Relaxed structures from a DFT study of the reaction TaF5* → TaF4* + F* on Al-terminated Al3Ta(110) precovered with 17.2 H per nm²

They can include metastable forms and reference structures, such as a clean host or a free molecule. Learned potentials proposed many of the starting structures, and made any amorphous part.

A slab (Al66H24Ta18), relaxed in rev-vdW-DF2 with the first 48 atoms held:
108
Lattice="10.8783 0 0 -2.7196 12.8247 0 0 0 25" pbc="T T F"
Al 1.36 2.138 6
Al 4.079 2.138 6
Al 6.799 2.138 6
Al 9.518 2.138 6
Al -1.36 6.412 6
Al 1.36 6.412 6
Al 4.079 6.412 6
Al 6.799 6.412 6
Al -1.36 10.687 6
Al 1.36 10.687 6
Al 4.079 10.687 6
Al 6.799 10.687 6
Al 0 0 7.36
Ta 2.72 0 7.36
Al 5.439 0 7.36
Ta 8.159 0 7.36
Ta 0 4.275 7.36
Al 2.72 4.275 7.36
Ta 5.439 4.275 7.36
Al 8.159 4.275 7.36
Al 0 8.55 7.36
Ta 2.72 8.55 7.36
Al 5.439 8.55 7.36
Ta 8.159 8.55 7.36
Al 1.36 2.138 8.72
Al 4.079 2.138 8.72
Al 6.799 2.138 8.72
Al 9.518 2.138 8.72
Al -1.36 6.412 8.72
Al 1.36 6.412 8.72
Al 4.079 6.412 8.72
Al 6.799 6.412 8.72
Al -1.36 10.687 8.72
Al 1.36 10.687 8.72
Al 4.079 10.687 8.72
Al 6.799 10.687 8.72
Ta 0 0 10.079
Al 2.72 0 10.079
Ta 5.439 0 10.079
Al 8.159 0 10.079
Al 0 4.275 10.079
Ta 2.72 4.275 10.079
Al 5.439 4.275 10.079
Ta 8.159 4.275 10.079
Ta 0 8.55 10.079
Al 2.72 8.55 10.079
Ta 5.439 8.55 10.079
Al 8.159 8.55 10.079
Al 4.057 2.136 11.442
Al 6.808 2.148 11.44
Al -1.348 6.407 11.435
Al 4.092 6.418 11.441
Al 6.826 6.41 11.421
Al 6.804 10.691 11.434
Al 1.357 2.127 11.487
Al 9.527 2.148 11.454
Al 1.36 6.418 11.46
Al -1.344 10.668 11.457
Al 1.369 10.673 11.519
Al 4.079 10.701 11.457
Al 5.465 0.002 12.774
Ta 8.168 0.017 12.803
Ta 0.018 4.284 12.807
Al 2.708 4.307 12.812
Al 8.185 4.28 12.805
Al -0.026 8.541 12.805
Al 5.46 8.499 12.794
Ta 8.131 8.525 12.779
Ta -0.004 12.785 12.848
Al 8.151 12.822 12.84
Ta 5.462 4.279 12.852
Ta 2.713 8.546 12.882
H 4.611 2.797 13.475
H 4.166 0.811 13.668
H 4.065 9.224 13.98
Al 6.819 10.633 14.14
Al 6.975 2.086 14.186
Al 1.582 2.167 14.203
Al 9.703 2.207 14.182
Al 1.297 6.362 14.21
Al 4.035 6.399 14.197
Al 9.488 6.432 14.163
Al 6.799 6.465 14.178
Al -1.428 10.604 14.167
H 0.679 11.726 14.247
Al 4.211 11.062 14.338
H 2.252 0.542 14.541
H -0.199 4.064 14.611
H 5.846 4.587 14.619
H 2.433 8.107 14.631
H 8.308 8.617 14.589
H 5.256 12.806 14.631
Al 1.451 10.125 14.814
H 0.205 1.713 15.245
H 8.081 11.159 15.216
H 8.372 2.618 15.252
H 2.944 2.699 15.283
Al 4.613 3.307 15.302
H 2.67 5.89 15.267
H 8.108 5.955 15.271
H -0.055 6.909 15.281
H 5.363 6.87 15.263
H -0.422 9.986 15.298
H 5.539 10.259 15.27
H 3.025 11.287 15.427
H 5.814 1.943 15.478
H 1.483 9.957 16.399
H 4.679 3.959 16.754
